Simulation summary

With PBEsol, we obtain for Sn2Mo in P6_222 a calculated bandgap energy of 0.2 eV.
With r2SCAN, we obtain for iron (Fe) in Fm-3m (remark: doubtful) a calculated bandgap energy of 0.0 eV. Experiment gives Fe (phase not stated) a band gap of 0 eV (a metal, no gap).
Calculations on willemite-II silicon nitride in I-43d with PBE yield a calculated bandgap energy of 4.0 eV. Experiment gives Si3N4 (amorphous) a band gap of 5.0 eV (298 K).
With GLLB-SC, we obtain for ZrO2 in P42/nmc a calculated bandgap energy of 7.2 eV. Experimentally, ZrO2 (P42/nmc) has a band gap of 5.8 eV (tetragonal).
Calculations on YAlO3 in R-3c with GW (G0W0 from PBE) yield a calculated bandgap energy of 7.2 eV.
Calculations on NbW3S4Se4 in P3m1 with PBEsol yield a calculated bandgap energy of 0.0 eV.
With GFN1-xTB (tight binding), we obtain for ScB7N8 in Amm2 a calculated bandgap energy of 0.5 eV.
With PBE, we obtain for In2GaBP4 in Pm (under +1.5% shear between [010] and [001]) a calculated bandgap energy of 0.2 eV.